Calculated properties

wurtzite AlN with 12.5% Be and 12.5% Zr on the cation sublattice, fully relaxed, one Al₃₆Be₆Zr₆N₄₈ SQS, uniform switching through the layered hexagonal (P6_3/mmc) structure
functional: r2SCAN+rVV10
remark: this method missed its lab check; real films switch at far lower fields
intrinsic coercive field for forward switching, from the steepest slope of the energy path: 21.0 MV/cm
intrinsic switching field from the maximum slope of the energy path, backward: 21.1 MV/cm

N-doped Pca2₁ Hf₀.₅Zr₀.₅O₂ with N substituting on 3.12% of the anion sublattice and compensating O vacancies on 1.56% of O sites, (111) film, +2% biaxial strain, Hf₁₆Zr₁₆O₆₁N₂ SQS cell, homogeneous polarization switching via Pbcm with O crossing the cation planes
functional: DFT (r2SCAN)
remark: the same calculation in r2SCAN+rVV10 missed its lab check; real films switch at far lower fields
intrinsic coercive field for forward switching, from the steepest slope of the energy path: 18.1 MV/cm
intrinsic switching field from the maximum slope of the energy path, backward: 17.3 MV/cm

Y/P co-substituted Pca2₁ HfO₂ (Y on 3.12% of cation sites, P on 3.12% of cation sites), zero pressure, single Hf₃₀YPO₆₄ SQS realization, uniform (no nucleation or domain walls) switching through the tetragonal phase
functional: r2SCAN+rVV10
remark: this method missed its lab check; probably an upper bound; real films switch at far lower fields
intrinsic coercive field for forward switching, from the steepest slope of the energy path: 27.8 MV/cm
intrinsic switching field from the maximum slope of the energy path, backward: 10.2 MV/cm

Ca/W co-substituted Pca2₁ Hf₀.₅Zr₀.₅O₂ (Ca on 3.12% of cation sites, W on 3.12% of cation sites), zero pressure, single Hf₁₅Zr₁₅CaWO₆₄ SQS realization, uniform (no nucleation or domain walls) switching through the tetragonal phase
functional: r2SCAN+rVV10
remark: this method missed its lab check; real films switch at far lower fields
intrinsic coercive field for forward switching, from the steepest slope of the energy path: 11.1 MV/cm
intrinsic switching field from the maximum slope of the energy path, backward: 11.3 MV/cm

La-substituted polar orthorhombic Hf₀.₇₅Zr₀.₂₅O₂ with La on 6.25% of cation sites and 1.56% of the O sites vacant to compensate it, all stresses relaxed to zero, one SQS model Hf₂₃Zr₇La₂O₆₃, homogeneous (not domain-wall) switching with polar and spacer layers swapped
functional: DFT (PBEsol)
remark: the same calculation in r2SCAN+rVV10 missed its lab check; real films switch at far lower fields
intrinsic coercive field for forward switching, from the steepest slope of the energy path: 11.4 MV/cm
intrinsic switching field from the maximum slope of the energy path, backward: 5.8 MV/cm

La-substituted polar orthorhombic HfO₂ with La on 6.25% of cation sites and 1.56% of the O sites vacant to compensate it, (001) film, +2% biaxial strain, Hf₃₀La₂O₆₃ SQS cell, homogeneous polarization switching via Pbcm with O crossing the cation planes
functional: DFT-LDA
remark: the same calculation in r2SCAN+rVV10 missed its lab check; real films switch at far lower fields
intrinsic coercive field for forward switching, from the steepest slope of the energy path: 16.9 MV/cm
intrinsic switching field from the maximum slope of the energy path, backward: 16.7 MV/cm

Ga-substituted polar orthorhombic Hf₀.₅Zr₀.₅O₂ with Ga on 12.5% of cation sites and 3.12% of the O sites vacant to compensate it, (111) film, +2% biaxial strain, Hf₁₄Zr₁₄Ga₄O₆₂ SQS cell, homogeneous polarization switching via Pbcm with O crossing the cation planes
functional: r2SCAN+rVV10
remark: this method missed its lab check; the polar phase is strongly distorted; includes an atom's hop to another site; real films switch at far lower fields
intrinsic coercive field for forward switching, from the steepest slope of the energy path: 13.3 MV/cm
intrinsic switching field from the maximum slope of the energy path, backward: 11.2 MV/cm

Y/Ta co-substituted Pca2₁ Hf₀.₅Zr₀.₅O₂ (Y on 6.25% of cation sites, Ta on 6.25% of cation sites), (001) thin film, in-plane biaxial strain 0%, one Hf₁₄Zr₁₄Y₂Ta₂O₆₄ quasirandom supercell, homogeneous ferroelectric switching along the polar/spacer layer-exchange path
functional: DFT (r2SCAN)
remark: the same calculation in r2SCAN+rVV10 missed its lab check; real films switch at far lower fields
intrinsic coercive field for forward switching, from the steepest slope of the energy path: 12.1 MV/cm
intrinsic switching field from the maximum slope of the energy path, backward: 11.1 MV/cm

In-substituted polar orthorhombic ZrO₂ with In on 6.25% of cation sites and 1.56% of the O sites vacant to compensate it, ε = +2% (biaxial), (111) film, Zr₃₀In₂O₆₃ SQS supercell, uniform P reversal along the tetragonal-mediated path
functional: DFT (PBEsol)
remark: the same calculation in r2SCAN+rVV10 missed its lab check; probably an upper bound; real films switch at far lower fields
intrinsic coercive field for forward switching, from the steepest slope of the energy path: 6.3 MV/cm
intrinsic switching field from the maximum slope of the energy path, backward: 7.4 MV/cm

polar orthorhombic (Pca21) HfO2 with Sc on 6.25% of the cation sites and W on 3.12% of the cation sites, stress-free, one quasi-random Hf29Sc2WO64 cell, uniform polarization reversal through the tetragonal structure
functional: DFT (PBEsol)
remark: the same calculation in r2SCAN+rVV10 missed its lab check; real films switch at far lower fields
intrinsic coercive field for forward switching, from the steepest slope of the energy path: 16.6 MV/cm
intrinsic switching field from the maximum slope of the energy path, backward: 16.9 MV/cm

Nd-substituted polar orthorhombic HfO₂ with Nd on 6.25% of cation sites and 1.56% of the O sites vacant to compensate it, (001) film, 0% biaxial strain, Hf₃₀Nd₂O₆₃ SQS cell, homogeneous polarization switching via Pbcm with O crossing the cation planes
functional: DFT (PBEsol)
remark: the same calculation in r2SCAN+rVV10 missed its lab check; real films switch at far lower fields
intrinsic coercive field for forward switching, from the steepest slope of the energy path: 18.1 MV/cm
intrinsic switching field from the maximum slope of the energy path, backward: 18.2 MV/cm

wurtzite Al₀.₆₇Sc₀.₃₃N with 4.17% Zn and 4.17% Si on the cation sublattice, fully relaxed, one Al₂₈Sc₁₆Si₂Zn₂N₄₈ SQS, uniform switching through the layered hexagonal (P6_3/mmc) structure
functional: r2SCAN+rVV10
remark: this method missed its lab check; real films switch at far lower fields
intrinsic coercive field for forward switching, from the steepest slope of the energy path: 12.1 MV/cm
intrinsic switching field from the maximum slope of the energy path, backward: 12.1 MV/cm

Ca/W co-substituted Pca2₁ HfO₂ (Ca on 3.12% of cation sites, W on 3.12% of cation sites), zero stress, one Hf₃₀CaWO₆₄ SQS supercell, coherent switching, oxygen moving across the cation planes, Pbcm pathway
functional: r2SCAN+rVV10
remark: this method missed its lab check; real films switch at far lower fields
intrinsic coercive field for forward switching, from the steepest slope of the energy path: 18.7 MV/cm
intrinsic switching field from the maximum slope of the energy path, backward: 19.6 MV/cm

Sr/Ta co-substituted Pca2₁ HfO₂ (Sr on 6.25% of cation sites, Ta on 12.5% of cation sites), zero stress, one Hf₂₆Ta₄Sr₂O₆₄ SQS supercell, coherent switching, oxygen moving across the cation planes, Pbcm pathway
functional: r2SCAN+rVV10
remark: this method missed its lab check; real films switch at far lower fields
intrinsic coercive field for forward switching, from the steepest slope of the energy path: 19.2 MV/cm
intrinsic switching field from the maximum slope of the energy path, backward: 15.5 MV/cm

Sr-substituted polar orthorhombic Hf₀.₇₅Zr₀.₂₅O₂ with Sr on 6.25% of cation sites and 3.12% of the O sites vacant to compensate it, zero stress, one Hf₂₃Zr₇Sr₂O₆₂ SQS supercell, coherent switching, oxygen moving across the cation planes, Pbcm pathway
functional: DFT (r2SCAN)
remark: the same calculation in r2SCAN+rVV10 missed its lab check; real films switch at far lower fields
intrinsic coercive field for forward switching, from the steepest slope of the energy path: 18.4 MV/cm
intrinsic switching field from the maximum slope of the energy path, backward: 18.3 MV/cm

wurtzite GaN with 6.25% Mg and 2.08% W on the cation sublattice, fully relaxed, one Ga₄₄Mg₃WN₄₈ SQS, uniform switching through the layered hexagonal (P6_3/mmc) structure
functional: DFT (r2SCAN)
remark: the same calculation in r2SCAN+rVV10 missed its lab check; real films switch at far lower fields
intrinsic coercive field for forward switching, from the steepest slope of the energy path: 36.0 MV/cm
intrinsic switching field from the maximum slope of the energy path, backward: 36.7 MV/cm

wurtzite AlN with 12.5% Li and 12.5% Ta on the cation sublattice, fully relaxed, one Al₃₆Li₆Ta₆N₄₈ SQS, uniform switching through the layered hexagonal (P6_3/mmc) structure
functional: DFT (PBEsol)
remark: the same calculation in r2SCAN+rVV10 missed its lab check; real films switch at far lower fields
intrinsic coercive field for forward switching, from the steepest slope of the energy path: 11.9 MV/cm
intrinsic switching field from the maximum slope of the energy path, backward: 17.4 MV/cm

Ba-substituted polar orthorhombic Hf₀.₇₅Zr₀.₂₅O₂ with Ba on 3.12% of cation sites and 1.56% of the O sites vacant to compensate it, zero stress, one Hf₂₃Zr₈BaO₆₃ SQS supercell, coherent switching, oxygen moving across the cation planes, Pbcm pathway
functional: DFT-LDA
remark: the same calculation in r2SCAN+rVV10 missed its lab check; real films switch at far lower fields
intrinsic coercive field for forward switching, from the steepest slope of the energy path: 19.6 MV/cm
intrinsic switching field from the maximum slope of the energy path, backward: 18.3 MV/cm

wurtzite GaN with 8.33% Zn and 8.33% Ti on the cation sublattice, (0001) thin film, in-plane biaxial strain 0%, one Ga₄₀Zn₄Ti₄N₄₈ quasirandom supercell, homogeneous ferroelectric switching along the path through the planar h-BN-like configuration
functional: DFT (r2SCAN)
remark: the same calculation in r2SCAN+rVV10 missed its lab check; real films switch at far lower fields
intrinsic coercive field for forward switching, from the steepest slope of the energy path: 37.2 MV/cm
intrinsic switching field from the maximum slope of the energy path, backward: 36.6 MV/cm

Ba-substituted polar orthorhombic Hf₀.₂₅Zr₀.₇₅O₂ with Ba on 3.12% of cation sites and 1.56% of the O sites vacant to compensate it, zero stress, one Zr₂₄Hf₇BaO₆₃ SQS supercell, coherent switching, oxygen moving across the cation planes, Pbcm pathway
functional: DFT (PBEsol)
remark: the same calculation in r2SCAN+rVV10 missed its lab check; real films switch at far lower fields
intrinsic coercive field for forward switching, from the steepest slope of the energy path: 15.5 MV/cm
intrinsic switching field from the maximum slope of the energy path, backward: 16.3 MV/cm

wurtzite AlN with 8.33% In and 8.33% Gd on the cation sublattice, fully relaxed, one Al₄₀In₄Gd₄N₄₈ SQS, uniform switching through the layered hexagonal (P6_3/mmc) structure
functional: DFT-LDA
remark: the same calculation in r2SCAN+rVV10 missed its lab check; real films switch at far lower fields
intrinsic coercive field for forward switching, from the steepest slope of the energy path: 28.9 MV/cm
intrinsic switching field from the maximum slope of the energy path, backward: 28.5 MV/cm

polar orthorhombic (Pca21) HfO2 with Y on 6.25% of the cation sites and compensating vacancies on 1.56% of the O sites, (001) film at +3% biaxial strain, one quasi-random Hf30Y2O63 cell, uniform polarization reversal with oxygen crossing the cation planes, through Pbcm
functional: DFT (PBEsol)
remark: the same calculation in r2SCAN+rVV10 missed its lab check; real films switch at far lower fields
intrinsic coercive field for forward switching, from the steepest slope of the energy path: 17.2 MV/cm
intrinsic switching field from the maximum slope of the energy path, backward: 16.7 MV/cm

La-substituted polar orthorhombic ZrO₂ with La on 6.25% of cation sites and 1.56% of the O sites vacant to compensate it, (111) film, -2% biaxial strain, Zr₃₀La₂O₆₃ SQS cell, homogeneous polarization switching via Pbcm with O crossing the cation planes
functional: r2SCAN+rVV10
remark: this method missed its lab check; real films switch at far lower fields
intrinsic coercive field for forward switching, from the steepest slope of the energy path: 12.8 MV/cm
intrinsic switching field from the maximum slope of the energy path, backward: 12.7 MV/cm

Y/Ta co-substituted Pca2₁ HfO₂ (Y on 6.25% of cation sites, Ta on 6.25% of cation sites), (001) thin film, in-plane biaxial strain -2%, one Hf₂₈Y₂Ta₂O₆₄ quasirandom supercell, homogeneous ferroelectric switching along the polar/spacer layer-exchange path
functional: DFT (r2SCAN)
remark: the same calculation in r2SCAN+rVV10 missed its lab check; real films switch at far lower fields
intrinsic coercive field for forward switching, from the steepest slope of the energy path: 17.4 MV/cm
intrinsic switching field from the maximum slope of the energy path, backward: 18.2 MV/cm